Simulation summary

Ti4Nb2GaAlH2 [C2, #5] | a learned potential, harmonic, on a structure that the potential relaxed and DFT didn't | frequency of the softest zone-centre optic mode with a machine-learning interatomic potential (negative when imaginary): 133 cm^-1 | ML-potential frequency of the top Gamma-point phonon excluding the LO shift: 1647 cm^-1 | lowest cell-doubling zone-boundary phonon frequency (MLIP, imaginary modes shown as negative): 86 cm^-1 | MLIP minimum phonon frequency ω_min (negative if imaginary, otherwise 0): 0 cm^-1 | phonon ω_max (MLIP): 1647 cm^-1 | average phonon frequency from a machine-learning interatomic potential: 422 cm^-1